bare Si(111), with adatoms and rest atoms (2×2), C atom (bonded to 2 O and C, and to Si of the surface) of intact adsorbed acetic acid, coverage 0.65 per nm² by r2SCAN+rVV10 (remark: the real surface's full reconstruction is left out; at best metastable, as a reacted form is lower; a bond of the surface opens) -> shortest bond length C-O 1.41 Å, longest bond length C-O 1.43 Å, bond length C-C 1.51 Å, bond length C-Si (to the surface) 1.97 Å, height above the adsorbate-free surface's top heavy atom 0.8 Å
bare zinc-blende ZnS(110), C atom (bonded to 2 O and C) of intact adsorbed acetic acid, coverage 0.82 per nm² by r2SCAN+rVV10 -> shortest bond length C-O 1.23 Å, longest bond length C-O 1.32 Å, bond length C-C 1.49 Å, height above the adsorbate-free surface's top heavy atom 2.1 Å